DFT (PBE) gives Hf3WO8 [Cmmm] (-1.5% biaxial strain in the (001) plane, other dimensions held) (remark: doubtful) a density of states within about 0.4 eV of the Fermi energy of 0.519 states/eV per atom and a total energy per atom referenced to zero strain of 9.048 meV per atom.
MS2 predicts that orthorhombic Bi1 Cl2 Cu1 Te1 [Cmcm] (remark: doubtful) has a hole effective mass (harmonic mean over directions) of 1.123 mₑ.